Simulation summary

YScSeS in R3m by r2SCAN => colour CIELAB (L*) 76, colour CIELAB (a*) 6, colour CIELAB (b*) 27, colour CIELAB (C*) 27
TlCaTeBr in R3m by r2SCAN+rVV10 => field gradient Vzz (Tl) -5.92 ×10²¹ V/m², field gradient's asymmetry (Tl) 0.00, field gradient Vzz (Ca) 0.53 ×10²¹ V/m², field gradient's asymmetry (Ca) 0.00, quadrupole coupling size (Ca) 0.521 MHz, highest NQR line (Ca) 0.112 MHz